First-principles data

We ran r2SCAN+rVV10 on the reaction Si-O + H2S → Si-SH + H-O of one molecule with one Si-O bond in OSG network (SiCOH) of composition Si30C10O55H30 with a third as many CH3 groups as silicon atoms (for one representative 1.62 Å Si–O bond, attacked Si coordinated by 4 O, leaving O by 2 Si, Si–O–Si angle 137°) (remark: the glass is a bond-switching model; rough, as the saddle's unstable mode wasn't resolved; the attacked bond doesn't fully break) and found that its zero-point correction to ETS, with the free gas and the empty glass as reference is 0.06 eV.
When the reaction Ta-N + CH3OH → Ta-OCH3 + H-N of one molecule with one Ta-N bond in amorphous Ta3N5 (at one 1.98 Å bond picked for a low transition state, with the attacked Ta bonded to 5 N, and the leaving N to 3 Ta at angles of 95° and 159° to the bond) is calculated with r2SCAN+rVV10 (remark: a learned potential made the glass; other bonds change too; the attacked bond doesn't fully break), the zero-point correction to ETS, with the free gas and the empty glass as reference is 0.00 eV.
When the reaction PH2C(CH3)3(g) → PHC(CH3)3* + H* (dissociative adsorption) at the two atoms of one dimer (bare As and bare As) on clean GaAs(001)-β2(2×4) (the dimer is a top one, 2.55 nm² cell) is calculated with r2SCAN+rVV10, the zero-point vibrational energy (ZPVE) correction to the TS energy, relative to the separated reactants is -0.03 eV and the zero-point energy correction to the reaction energy from the separated reactants to the product is -0.01 eV.
When the reaction Al-O + H2 → Al-H + H-O of one molecule with one Al-O bond in a-LaAlO3 (at a representative 1.78 Å Al–O bond, with the attacked Al coordinated by 4 O, and the leaving O by 2 Al and 1 La at 114° and 122° to that bond) is calculated with r2SCAN+rVV10 (remark: a learned potential made the glass; other bonds change too), the zero-point correction to ETS, with the free gas and the empty glass as reference is 0.16 eV and the ZPE correction to ΔE_rxn (relative to the separated gas molecule and glass) is 0.23 eV.
We ran r2SCAN+rVV10 on the etch step (*N)2(*NH)SiF + HCl(g) → (*N)2SiClF···*NH2 (HCl adding across the Si-N back bond (to *NH)) on amorphous Si3N4 with 4.3 NH2 and 4.3 NH per nm² (at the Si that starts bonded to F at 1.61, N at 1.70, N at 1.78 and N at 1.82 Å, 1.16 nm² cell) (remark: one patch of a glass that a learned potential made; one site of one small amorphous model; other bonds change too; the surface is metastable, as it has a lower form) and found that its zero-point vibrational energy (ZPVE) contribution to the transition state energy relative to isolated reactants is 0.17 eV.
We ran r2SCAN+rVV10 on the reaction Si-Si + H2S → Si-SH + H-Si of one molecule with one Si-Si bond in a-SiC:H with 42 at.% H (modeled as Si40C44H60) (at one 2.39 Å bond picked for a low product, with the attacked Si bonded to 2 C and 2 Si, and the leaving Si to 1 H, 2 C and 1 Si at angles of 98°, 116° and 116° to the bond) (remark: the glass is a bond-switching model; other bonds change too) and found that its zero-point correction to ETS, with the free gas and the empty glass as reference is -0.02 eV.
We ran r2SCAN+rVV10 on the reaction B-N + HBr → B-Br + H-N of one molecule with one B-N bond in amorphous sp²-bonded BN (at one 1.48 Å bond picked as typical, with the attacked B bonded to 3 N, and the leaving N to 3 B at angles of 105° and 108° to the bond) (remark: the glass is a bond-switching model; the highest of 3 saddles; rough, as the saddle's unstable mode wasn't resolved) and found that its zero-point correction to ETS, with the free gas and the empty glass as reference is 0.13 eV.
When the reaction Te-O + NH3 → Te-NH2 + H-O of one molecule with one Te-O bond in a-TeO2 (single reaction site picked for a low TS: breaking bond 1.95 Å, first shell of attacked Te 4 O, first shell of leaving O 2 Te, angle at leaving atom 134°) is calculated with r2SCAN+rVV10 (remark: a learned potential made the glass; leaves out any barrier to the bond's final parting), the zero-point correction to ETS, with the free gas and the empty glass as reference is -0.01 eV.
When the reaction Sn-O + H2O → Sn-OH + H-O of one molecule with one Sn-O bond in a-ZnSnO3 (at one 2.15 Å bond between the attacked Sn (bonded to 6 O) and the leaving O (bonded to 2 Sn and 1 Zn, at 102° and 103° to the bond), selected for its low transition state) is calculated with r2SCAN+rVV10 (remark: a learned potential made the glass; other bonds change too; the attacked bond doesn't fully break), the zero-point correction to ETS, with the free gas and the empty glass as reference is 0.00 eV and the ZPE correction to ΔE_rxn (relative to the separated gas molecule and glass) is 0.11 eV.
When the reaction Si-O + H2 → Si-H + H-O of one molecule with one Si-O bond in amorphous Zn2SiO4 (at one 1.6 Å bond picked for a low transition state, with the attacked Si bonded to 4 O, and the leaving O to 1 Si and 1 Zn at an angle of 109° to the bond) is calculated with r2SCAN+rVV10 (remark: a learned potential made the glass; reducing the cations instead may be far more favourable; the highest of 2 saddles; rough, as the saddle's unstable mode wasn't resolved; a higher saddle may lie on the way), the zero-point correction to ETS, with the free gas and the empty glass as reference is 0.17 eV.
When the reaction Si-O + HBr → Si-Br + H-O of one molecule with one Si-O bond in borophosphosilicate glass with a 3:2:14 molar ratio of boron to phosphorus to silicon (model composition Si28B6P4O75) (for one representative 1.61 Å Si–O bond, attacked Si coordinated by 4 O, leaving O by 2 Si, Si–O–Si angle 150°) is calculated with r2SCAN+rVV10 (remark: the glass is a bond-switching model; rough, as the saddle's unstable mode wasn't resolved), the zero-point correction to ETS, with the free gas and the empty glass as reference is 0.12 eV.
We ran r2SCAN+rVV10 on the reaction In-O + H2 → In-H + H-O of one molecule with one In-O bond in a-InGaZnO4 (at one representative 2.19 Å In–O bond, attacked In coordinated by 6 O, leaving O by 4 In at 108°, 112° and 139° to that bond) (remark: a learned potential made the glass; other bonds change too; reducing the cations instead may be far more favourable) and found that its zero-point correction to ETS, with the free gas and the empty glass as reference is 0.08 eV and its ZPE correction to ΔE_rxn (relative to the separated gas molecule and glass) is 0.23 eV.
We ran r2SCAN+rVV10 on the etch step (*Ge)2(*GeCl)SiCl + Cl(g) → (*Ge)2SiCl2 + *GeCl• (Cl• breaking the Si-Ge dimer bond, from the Si side) on Si0.5Ge0.5(100)-(2×1), with one Cl on each dimer atom (at a site where one Si atom starts bonded to Cl at 2.04, Ge at 2.38, Ge at 2.39, Ge at 2.46 Å, 1.22 nm² cell) (remark: its electronic state is in doubt; one random arrangement of the alloy; without the halogen atom's spin-orbit coupling) and found that its ZPE correction to ETS (referenced to separated reactants) is 0.01 eV.